Q: What does r2SCAN meta-GGA give for KGe [#142]?
A: The lattice contribution to the thermal conductivity at room temperature, maximized over direction (Boltzmann equation, r2SCAN functional) is 0.46 W m⁻¹ K⁻¹.

Q: What does r2SCAN meta-GGA give for Tb2Te3 [#70]?
A: The lattice contribution to the thermal conductivity at room temperature, maximized over direction (Boltzmann equation, r2SCAN functional) is 2.29 W m⁻¹ K⁻¹.

Task: estimate the r2SCAN meta-GGA result for NbK5O5 [#57].
Answer: lattice contribution to the thermal conductivity at room temperature, maximized over direction (Boltzmann equation, r2SCAN functional) 1.12 W m⁻¹ K⁻¹

Q: What does r2SCAN meta-GGA give for Mg4Te3Se [Pmn21] (temperature: 300)?
A: The lattice contribution to the thermal conductivity at room temperature, maximized over direction (Boltzmann equation, r2SCAN functional) is 9.90 W m⁻¹ K⁻¹, the direction-averaged phonon thermal conductivity of the isotopically pure crystal at room temperature from the Boltzmann transport equation with r2SCAN is 9.09 W m⁻¹ K⁻¹, the proportion of heat-carrying phonon scattering due to four-phonon interactions in an r2SCAN BTE calculation at room temperature is 15.1 %, the thermal-conductivity-weighted median phonon mean free path at room temperature from r2SCAN BTE calculations is 128.3 nm, the lattice thermal conductivity κ_a at room temperature from r2SCAN BTE calculations is 8.25 W m⁻¹ K⁻¹ and the lattice thermal cond. κ_latt ∥ b (T = 300 K, r2SCAN, Boltzmann eq.) is 7.97 W m⁻¹ K⁻¹.

Task: estimate the r2SCAN meta-GGA result for cristobalite-type BAsO4.
Answer: lattice contribution to the thermal conductivity at room temperature, maximized over direction (Boltzmann equation, r2SCAN functional) 41.74 W m⁻¹ K⁻¹

Q: What does r2SCAN meta-GGA give for ordered CuIn0.5Ga0.5O2 [#164]?
A: The lattice contribution to the thermal conductivity at room temperature, maximized over direction (Boltzmann equation, r2SCAN functional) is 21.87 W m⁻¹ K⁻¹.

Q: What does r2SCAN meta-GGA give for orthorhombic FeSi2?
A: The lattice contribution to the thermal conductivity at room temperature, maximized over direction (Boltzmann equation, r2SCAN functional) is 27.21 W m⁻¹ K⁻¹.

Task: estimate the r2SCAN meta-GGA result for distorted infinite-layer FeCaO2 (temperature: 300) (remark: without scattering by spins).
Answer: lattice contribution to the thermal conductivity at room temperature, maximized over direction (Boltzmann equation, r2SCAN functional) 8.03 W m⁻¹ K⁻¹, direction-averaged phonon thermal conductivity of the isotopically pure crystal at room temperature from the Boltzmann transport equation with r2SCAN 7.01 W m⁻¹ K⁻¹, lattice thermal conductivity κ_a at room temperature from r2SCAN BTE calculations 8.03 W m⁻¹ K⁻¹, lattice thermal cond. κ_latt ∥ b (T = 300 K, r2SCAN, Boltzmann eq.) 8.03 W m⁻¹ K⁻¹ and r2SCAN BTE lattice thermal conductivity along c at room temperature 4.88 W m⁻¹ K⁻¹

Q: What does r2SCAN meta-GGA give for NaBO2 [R-3c] (temperature: 300)?
A: The lattice contribution to the thermal conductivity at room temperature, maximized over direction (Boltzmann equation, r2SCAN functional) is 1.29 W m⁻¹ K⁻¹, the direction-averaged phonon thermal conductivity of the isotopically pure crystal at room temperature from the Boltzmann transport equation with r2SCAN is 1.30 W m⁻¹ K⁻¹, the proportion of heat-carrying phonon scattering due to four-phonon interactions in an r2SCAN BTE calculation at room temperature is 22.2 %, the thermal-conductivity-weighted median phonon mean free path at room temperature from r2SCAN BTE calculations is 4.0 nm, the lattice thermal conductivity κ_a at room temperature from r2SCAN BTE calculations is 1.29 W m⁻¹ K⁻¹ and the lattice thermal cond. κ_latt ∥ b (T = 300 K, r2SCAN, Boltzmann eq.) is 1.29 W m⁻¹ K⁻¹.

Q: What does r2SCAN meta-GGA give for ZrYO3 [#5]?
A: The lattice contribution to the thermal conductivity at room temperature, maximized over direction (Boltzmann equation, r2SCAN functional) is 2.79 W m⁻¹ K⁻¹.

Q: What does r2SCAN meta-GGA give for AgMg2AlTe4 [I-42m]?
A: The lattice contribution to the thermal conductivity at room temperature, maximized over direction (Boltzmann equation, r2SCAN functional) is 2.92 W m⁻¹ K⁻¹.

Task: estimate the r2SCAN meta-GGA result for KAsTeO6 [#149].
Answer: lattice contribution to the thermal conductivity at room temperature, maximized over direction (Boltzmann equation, r2SCAN functional) 11.27 W m⁻¹ K⁻¹

Q: What does r2SCAN+rVV10 give for SiS2 [#14]?
A: The lattice contribution to the thermal conductivity at room temperature, maximized over direction (Boltzmann equation, r2SCAN functional) is 2.94 W m⁻¹ K⁻¹.

Q: What does r2SCAN+rVV10 give for Zn3In2Te6 [R3]?
A: The lattice contribution to the thermal conductivity at room temperature, maximized over direction (Boltzmann equation, r2SCAN functional) is 3.39 W m⁻¹ K⁻¹.

Q: What does r2SCAN meta-GGA give for Cu2CdSiTe2S2 [Fmm2]?
A: The lattice contribution to the thermal conductivity at room temperature, maximized over direction (Boltzmann equation, r2SCAN functional) is 2.72 W m⁻¹ K⁻¹.

Task: estimate the r2SCAN+rVV10 result for InCuSiTe4 [#82].
Answer: lattice contribution to the thermal conductivity at room temperature, maximized over direction (Boltzmann equation, r2SCAN functional) 5.26 W m⁻¹ K⁻¹

Task: estimate the r2SCAN meta-GGA result for SnCu2BaS4 [#152].
Answer: lattice contribution to the thermal conductivity at room temperature, maximized over direction (Boltzmann equation, r2SCAN functional) 1.90 W m⁻¹ K⁻¹

Task: estimate the r2SCAN+rVV10 result for BeCdS2 [#33].
Answer: lattice contribution to the thermal conductivity at room temperature, maximized over direction (Boltzmann equation, r2SCAN functional) 8.62 W m⁻¹ K⁻¹

Q: What does r2SCAN meta-GGA give for SnHgRb2Te4 [#121]?
A: The lattice contribution to the thermal conductivity at room temperature, maximized over direction (Boltzmann equation, r2SCAN functional) is 0.83 W m⁻¹ K⁻¹.

Task: estimate the r2SCAN meta-GGA result for pyrochlore Ta2Cd2O7.
Answer: lattice contribution to the thermal conductivity at room temperature, maximized over direction (Boltzmann equation, r2SCAN functional) 2.14 W m⁻¹ K⁻¹

Task: estimate the r2SCAN+rVV10 result for ZnIn2Te4 [I-4].
Answer: lattice contribution to the thermal conductivity at room temperature, maximized over direction (Boltzmann equation, r2SCAN functional) 3.60 W m⁻¹ K⁻¹

Q: What does r2SCAN meta-GGA give for KHgSbS3 [C2/c]?
A: The lattice contribution to the thermal conductivity at room temperature, maximized over direction (Boltzmann equation, r2SCAN functional) is 0.65 W m⁻¹ K⁻¹.

Q: What does r2SCAN+rVV10 give for GaBe2CuTe4 [#121]?
A: The lattice contribution to the thermal conductivity at room temperature, maximized over direction (Boltzmann equation, r2SCAN functional) is 22.54 W m⁻¹ K⁻¹.

Task: estimate the r2SCAN meta-GGA result for rhombohedral LaGaO3 [R-3c].
Answer: lattice contribution to the thermal conductivity at room temperature, maximized over direction (Boltzmann equation, r2SCAN functional) 4.09 W m⁻¹ K⁻¹

Task: estimate the r2SCAN+rVV10 result for chalcopyrite SnBeAs2 [#122].
Answer: lattice contribution to the thermal conductivity at room temperature, maximized over direction (Boltzmann equation, r2SCAN functional) 26.28 W m⁻¹ K⁻¹

Q: What does r2SCAN meta-GGA give for hexagonal Y2O2S?
A: The lattice contribution to the thermal conductivity at room temperature, maximized over direction (Boltzmann equation, r2SCAN functional) is 17.51 W m⁻¹ K⁻¹.

Task: estimate the r2SCAN meta-GGA result for HfSi2O6 [#15].
Answer: lattice contribution to the thermal conductivity at room temperature, maximized over direction (Boltzmann equation, r2SCAN functional) 13.53 W m⁻¹ K⁻¹

Q: What does r2SCAN+rVV10 give for Cu2CdSiS4 [Pmn21]?
A: The lattice contribution to the thermal conductivity at room temperature, maximized over direction (Boltzmann equation, r2SCAN functional) is 4.24 W m⁻¹ K⁻¹.

Q: What does r2SCAN meta-GGA give for MgAg2SiS4 [#121]?
A: The lattice contribution to the thermal conductivity at room temperature, maximized over direction (Boltzmann equation, r2SCAN functional) is 1.38 W m⁻¹ K⁻¹.

Q: What does r2SCAN+rVV10 give for SnCa3Se4 [#123]?
A: The lattice contribution to the thermal conductivity at room temperature, maximized over direction (Boltzmann equation, r2SCAN functional) is 5.28 W m⁻¹ K⁻¹.

Q: What does r2SCAN+rVV10 give for zinc-blende GaSb?
A: The lattice contribution to the thermal conductivity at room temperature, maximized over direction (Boltzmann equation, r2SCAN functional) is 37.15 W m⁻¹ K⁻¹.

Q: What does r2SCAN meta-GGA give for Al2MgTe4 [#82]?
A: The lattice contribution to the thermal conductivity at room temperature, maximized over direction (Boltzmann equation, r2SCAN functional) is 6.53 W m⁻¹ K⁻¹.